DFT results

## Rb2CdGeSe4 in I-4, +3% shear strain between [100] and [001]
PET-OMAD-S (machine-learned potential) results
energy relative to the unstrained cell: 0.630 meV/atom
shear stress: 0.219 GPa

## hexagonal NbMoIr$_6$ in P$\bar{6}$m2, +0.8% uniaxial strain parallel to [1$\bar{1}$00]
PET-MAD-S 1.6 (machine-learned potential) results
energy relative to the unstrained cell: 1.181 meV/atom
uniaxial stress, positive in tension: 3.361 GPa